DFT results

Q: What does hybrid DFT (HSE06) give for vanadium (V, which isn't a vacancy) on C's site in C in Fd-3m (charge 0, spin 1/2, about D2d symmetry, nucleus: C with 4 C at 1.53 to 1.55 Å, 3.92 Å from the atom with the most spin, mean of 4 alike)?
A: The principal ¹³C hyperfine coupling constant of smallest magnitude is -0.89 MHz, the middle principal component of the carbon-13 HFC tensor (ordered by magnitude) is -1.32 MHz, the largest-magnitude principal value of the ¹³C hyperfine tensor is -1.47 MHz and the core-polarization contribution to the ¹³C isotropic hyperfine coupling constant is 0.18 MHz.

Q: What does hybrid DFT (HSE06) give for C on Si's site next to O on C's site in 3C-SiC in F-43m (3C polytype, charge +1, spin 1/2, about C3v symmetry, nucleus: C with 4 Si at 1.88 to 1.89 Å, 5.13 Å from the atom with the most spin)?
A: The principal ¹³C hyperfine coupling constant of smallest magnitude is 7.67 MHz, the middle principal component of the carbon-13 HFC tensor (ordered by magnitude) is 7.67 MHz, the largest-magnitude principal value of the ¹³C hyperfine tensor is 8.07 MHz and the core-polarization contribution to the ¹³C isotropic hyperfine coupling constant is 0.12 MHz.